{"compound": "monoclinic ZrO2", "system": "(Nb_Zr + Si_Zr) complex, charge -1, spin 1, about C1 symmetry, nucleus: O with 3 Zr at 2.15 to 2.22 Å and 1 Nb at 2.30 Å, 2.3 Å from the atom with the most spin", "method": "DFT-HSE06", "isotropic ¹⁷O HFCC [MHz]": 1.94, "anisotropic part b of the ¹⁷O hyperfine interaction (A∥ = a_iso + 2b) [MHz]": 1.01, "¹⁷O NQCC [MHz]": -1.31, "asymmetry parameter of the electric-field-gradient (EFG) tensor": 0.44, "∫(ρ↑ − ρ↓) dV over the atom's Voronoi cell [electrons]": 0.042, "PAW-sphere s spin population of the atom [electrons]": -0.001}
{"compound": "monoclinic HfO2", "space_group": "P21/c", "system": "Tc on Hf's site, charge 0, spin 3/2, about C1 symmetry, nucleus: O with 1 Tc at 2.13 Å and 3 Hf at 2.15 to 2.27 Å, 2.13 Å from the atom with the most spin", "method": "DD-PBE0 on HSE06 geometries", "isotropic ¹⁷O HFCC [MHz]": -3.68, "anisotropic part b of the ¹⁷O hyperfine interaction (A∥ = a_iso + 2b) [MHz]": 1.75, "¹⁷O NQCC [MHz]": -1.87, "∫(ρ↑ − ρ↓) dV over the atom's Voronoi cell [electrons]": 0.058}
{"compound": "alpha-Al2O3", "system": "Tc_Al, charge +1, spin 3/2, about C3 symmetry, nucleus: O with 3 Al at 1.88 to 2.05 Å and 1 Tc at 2.00 Å, 2.0 Å from the atom with the most spin, mean of 3 alike", "method": "DFT-HSE06", "isotropic ¹⁷O HFCC [MHz]": -1.02, "anisotropic part b of the ¹⁷O hyperfine interaction (A∥ = a_iso + 2b) [MHz]": 2.07, "¹⁷O NQCC [MHz]": 2.79, "asymmetry parameter of the electric-field-gradient (EFG) tensor": 0.63, "∫(ρ↑ − ρ↓) dV over the atom's Voronoi cell [electrons]": 0.065, "spin-up minus spin-down p occupation in the atom's PAW sphere [electrons]": 0.028}